First-principles data

1. O vacancy decorated with 2 H atoms in the interfacial region of Si₄O₅N₂ on Si(001), depth in a-Si₄O₅N₂ = 4.7 Å, relative to interface 1: r²SCAN (remark: one site in one model; shallow levels aren't counted; its depth differs with its charge) single stable charge state over the full range of E_F in the Si gap 0.00 e
2. a Si dangling bond (backed by two O and one Si) with Sb in place of the Si near the interface of SiO2 on Si(001) (model 2), 0.9 Å into the amorphous SiO2 from interface 1: HSE06 (remark: one site in one model; shallow levels aren't counted) single stable charge state over the full range of E_F in the Si gap 0.00 e
3. interstitial O near the interface of HfSiO4 on Si(001), 0.8 Å into the Si from interface 2, the lower (001) face of Si against HfSiO4, bonded to 2 Si at charge 0, bonded to 1 Hf + 1 Si at charge -2: HISS (remark: one site in one model; shallow levels aren't counted) single stable charge state over the full range of E_F in the Si gap 0.00 e
4. N dangling bond (back-bonded to two Si atoms) with added F near the Si₃N₄/Si(001) interface, depth in a-Si₃N₄ = 4.1 Å, relative to interface 2: r²SCAN (remark: one site in one model; shallow levels aren't counted; a lower structure may be missing) single stable charge state over the full range of E_F in the Si gap 0.00 e